DFT results

compound	symmetry	case	method	remark	heat of formation [eV per atom]	measured
SbNbSe4	P2/m	sheet, 1 layer	PET-OMat-S (machine-learned potential)	doubtful: it includes the strain energy of another functional's geometry	-0.48	-
Ti₂TaAl₃	#47	-	RPBE	doubtful: it includes the strain energy of another functional's geometry	-0.34	-
B1 common salt	-	-	PBE+rVV10L	doubtful: it includes the strain energy of another functional's geometry	-1.89	formation enthalpy = -411 kJ/mol (298 K, bomb calorimetry)
SnSi₃Ge₂N₈	#6	-	PET-OMat-S+D3(BJ) (machine-learned potential)	-	-0.60	-
HfZr₂CN₂	#107	-	DFT (LDA)	doubtful: it includes the strain energy of another functional's geometry	-1.96	-
Sb₂Te₂S	-	sheet	DFT-r2SCAN	doubtful: it includes the strain energy of another functional's geometry	-0.10	-
tetradymite-type Sb2SeTe2	R-3m	-	DFT-r2SCAN	doubtful: it includes the strain energy of another functional's geometry	-0.18	-
ZrAsBr	#156	-	optB88-vdW	-	-1.11	-